1. K3MnO3 in P21/c: r2SCAN+U Mn–O nearest-neighbor distance 1.85 Å, K–O nearest-neighbor distance 2.59 Å
2. C₁₆H₁₂CoN₂O₄ in Cc: r2SCAN+rVV10 H–C nearest-neighbor distance 1.08 Å, C–O nearest-neighbor distance 1.24 Å, shortest C–C bond length 1.34 Å, N–C nearest-neighbor distance 1.34 Å, Co–O nearest-neighbor distance 1.94 Å
3. MnRhPdAl in I4̄m2: r2SCAN (remark: metallic, and in good metals electrons carry most of the heat) bulk modulus divided by modulus of rigidity 2.34, longitudinal sound velocity 5.69 km/s, transverse sound velocity 2.97 km/s, average sound speed v_avg 3.32 km/s, T_Debye 410 K, amorphous limit of the lattice thermal conductivity 1.1 W m-1 K-1
4. K4Er(P3O9)2Cl·3H2O in P63/m: r2SCAN valence-band separation Ev1 − Ev2 0.02 eV
5. TiRh₆In₅ in Cmmm: r2SCAN imaginary part of the interband dielectric function at 3 eV 13, imaginary part of the interband dielectric function at 5 eV 7.5
6. Mn₂AuGe₂ in Pmma: r2SCAN number of 3d electrons per manganese atom in filled states 5.7, occupied Mn 3d band centre relative to EF -2.93 eV, number of 5d electrons per gold atom in filled states 9.6, occupied Au 5d band centre relative to EF -5.15 eV, number of 4s electrons per germanium atom in filled states 1.6, occupied Ge 4s band centre relative to EF -8.90 eV
7. Rb2ThI2Cl4 in I4/mmm: r2SCAN+rVV10 calculated E_gap 4.33 eV
8. Mg₈Zn₂Ga₃ in Cmmm: r2SCAN Mg–Zn nearest-neighbor distance 2.74 Å, Mg–Ga nearest-neighbor distance 2.80 Å